Computed values

MnBr2 (manganese dibromide) (C2/m, #12), under biaxial strain of +1.6% in the (001) plane, other dimensions fixed / DFT-LDA / maximum site-projected spin moment: 4.751 Bohr magnetons; vs expt.: unstrained MnBr2 (trigonal, P-3m1): ordered moment 5 μB (for Mn, 1.35 K)
rhombohedral germanium monoselenide / DFT-LDA / Hill-averaged shear modulus GH: 37.93 GPa / E_Hill: 92.27 GPa / elastic constant C11: 126.2 GPa / elastic constant C12: 26.57 GPa / elastic constant C13: 34.00 GPa / elastic constant C33: 65.40 GPa
ordered Mg0.75Zn0.25O (Pm-3m, #221) / LAK / ΔE (vs. Pmmm phase): 1.14 meV per atom
tungsten molybdenum nitride WMoN (I41md, #109), +2% axial strain in the [110] direction / PET-MAD-S 1.6 (machine-learned potential) / E_strain: 4.721 meV per atom / σ (uniaxial, tension positive): 6.146 GPa
Ru-Pt-Ni compound Ru2PtNi (P4/mmm, #123), -1.2% axial strain in the [100] direction / DFT (PBEsol) / lattice parameter c: 3.839 Å / ρ_calc: 14.50 g/cm3 / mean distance to the closest neighbouring atom: 2.608 Å / smallest first-neighbour distance of platinum: 2.608 Å / longest Pt–X distance (X = first-shell neighbor): 2.671 Å / mean lateral strain ε_lat: 0.413 %
potassium tantalum oxide K3TaO8 (I-42m, #121) / DFT (PBEsol) / cell volume per atom: 14.9 Å³ per atom
Sr2ScNbO6 (Amm2) / WC / effective mass of electrons: 0.84 m₀
lithium calcium fluoride LiCaF3 (Pm-3m, #221) / r2SCAN meta-GGA / calculated electronic band gap: 7.36 eV